First-principles data

- NaLiRuO3 (C2/m): r²SCAN quadrupole coupling size (Ru) 96.3 MHz, highest NQR line (Ru) 28.9 MHz
- Zr<sub>3</sub>TaC<sub>4</sub> (#65): r²SCAN elastic constant (C11) 513 GPa, elastic constant (C12) 116 GPa, elastic constant (C13) 140 GPa, elastic constant (C22) 547 GPa, elastic constant (C23) 115 GPa, elastic constant (C33) 512 GPa
- Sn<sub>2</sub>TeAt<sub>2</sub> (#166): r2SCAN+rVV10 hole mass (in the ab plane) 0.19 m_e, hole mass (along c) 0.32 m_e
- C<sub>5</sub>H<sub>6</sub>CdCl<sub>3</sub>N<sub>3</sub>O<sub>2</sub> (#15): r2SCAN+rVV10 electron mass (along b) 4.2 m_e, electron mass (along c) 7.5 m_e